First-principles data

With ωB97M-V//ωB97X-D3(BJ), we obtain for the gas-phase oxidative addition Ir(EtCp)(CO) + CH3OH → IrH(CH3O)(EtCp)(CO) (remark: this method missed its lab check on transition metals' reaction enthalpies; strong spin-orbit coupling is left out) a reaction enthalpy at 298 K of -146.6 kJ/mol, a Gibbs energy of reaction at 100 °C and 1 bar of -73.7 kJ/mol, a Gibbs energy of reaction at 200 °C and 1 bar of -53.8 kJ/mol, a Gibbs energy of reaction at 300 °C and 1 bar of -34.0 kJ/mol and a Gibbs energy of reaction at 400 °C and 1 bar of -14.4 kJ/mol.